The (221) face of cubic VCo in Pm-3m was studied in r2SCAN+rVV10, where its surface energy per unit area equals 3.33 J/m^2.

The (011) face of triclinic LiAgSn<sub>2</sub>F<sub>10</sub>·2H<sub>2</sub>O in P1 was studied in DFT-r2SCAN (remark: perhaps lowered by a distortion), where its surface energy per unit area equals 0.24 J/m^2.

The (111) face of cubic Mn<sub>2</sub>P (dimanganese phosphide) in Fm-3m was studied in DFT-r2SCAN, where its surface energy per unit area equals 1.37 J/m^2.

The (10-11) surface of Ti4Co3Pd9 in P-3m1 was studied in DFT-r2SCAN, where its surface energy per unit area equals 1.97 J/m^2.

The (01-12) face of rhombohedral LiFeAlH<sub>6</sub> in R3 (NM calculation) was studied in DFT-r2SCAN (remark: may be polar), where its surface energy per unit area equals 0.94 J/m^2.

The (116) face of tetragonal TaMn<sub>2</sub>Fe<sub>6</sub> in I4<sub>1</sub>/amd was studied in DFT-r2SCAN, where its surface energy per unit area equals 2.36 J/m^2.

The (010) face of orthorhombic ScNb<sub>3</sub>Mn<sub>4</sub>Be<sub>4</sub> in Pmm2 was studied in DFT-r2SCAN, where its surface energy per unit area equals 2.29 J/m^2.

The (111) face of cubic Cs<sub>2</sub>Sn<sub>2</sub>Se<sub>3</sub> in P2<sub>1</sub>3 was studied in DFT-r2SCAN, where its surface energy per unit area equals 0.14 J/m^2.

The (10-1) face of monoclinic Fe<sub>7</sub>Co<sub>3</sub>Al<sub>10</sub> in P2/m was studied in DFT-r2SCAN, where its surface energy per unit area equals 2.19 J/m^2.

The (101) face of monoclinic La<sub>14</sub>Cr<sub>14</sub>O<sub>39</sub> in C2 was studied in r2SCAN+U (remark: may be polar), where its surface energy per unit area equals 1.52 J/m^2.

The (210) face of C15b MgCu<sub>4</sub>Sn was studied in DFT-r2SCAN, where its surface energy per unit area equals 1.45 J/m^2.

Within DFT-r2SCAN, the (001) face of monoclinic Sr<sub>2</sub>Mg<sub>3</sub>ZnP<sub>4</sub> in Pm is found to have a surface energy per unit area of 0.74 J/m^2.

The (113) face of tetragonal ZrMnPd<sub>6</sub> in P4/mmm was studied in DFT-r2SCAN, where its surface energy per unit area equals 1.76 J/m^2.

The (110) surface of Mn6IrGa in Fm-3m was studied in DFT-r2SCAN, where its surface energy per unit area equals 1.76 J/m^2.

Within DFT-r2SCAN, the (2-1-13) face of rhombohedral CsMg(BF<sub>4</sub>)<sub>3</sub> in R-3 (remark: perhaps lowered by a distortion) is found to have a surface energy per unit area of 0.19 J/m^2.

Within DFT-r2SCAN, the (001) surface of Ag2ZnI4 in I-4 is found to have a surface energy per unit area of 0.12 J/m^2.